First-principles data

Compound  Space group  Case  Theory  Remark  Result
a free-standing (100) film of 8 cation layers cut from rutile (P42/mnm) TiO2  -  bare  r2SCAN+rVV10  not checked against measurements  mean bond length in cation layer 1 (counted from the surface, mean of both faces) 1.882 Å; mean bond length in cation layer 2 (counted from the surface, mean of both faces) 1.938 Å; mean bond length in cation layer 3 (counted from the surface, mean of both faces) 1.950 Å; mean bond length in cation layer 4 (counted from the surface, mean of both faces) 1.951 Å
gas-phase dissociation SiF3(NHtBu)⁻ → SiF3⁻ + NHtBu  -  -  ωB97M-V//ωB97X-D3(BJ)  not checked against measurements; the ion is at best metastable; a dipole-bound anion wouldn't show in this basis  dissociation energy at 0 K 1.54 eV
ZnInGaO4  R3m  Mg on In's site, ordered model, charge +1, no free-carrier scattering, 1e20 defects/cm³  PBEsol (partly with r2SCAN force constants) + T-matrix and Boltzmann transport  the same calculation in r2SCAN missed its lab check on dopants that give free carriers; the real, disordered material conducts heat much less well  mean phonon-defect scattering rate from the mass change alone (0.5 THz) 0.010 ns⁻¹; mean phonon-defect scattering rate from the mass change alone (1 THz) 0.15 ns⁻¹; mean phonon-defect scattering rate from the mass change alone (1.5 THz) 0.76 ns⁻¹; mean phonon-defect scattering rate from the mass change alone (2 THz) 1.5 ns⁻¹; mean phonon-defect scattering rate from the mass change alone (3 THz) 11 ns⁻¹; mean phonon-defect scattering rate from the mass change alone (4 THz) 26 ns⁻¹
alpha-MoSi2  -  silicon-on-molybdenum antisite  PBEsol  it may have changed its form; not checked against measurements  change in formation energy at -2% biaxial strain in the (001) plane 214 meV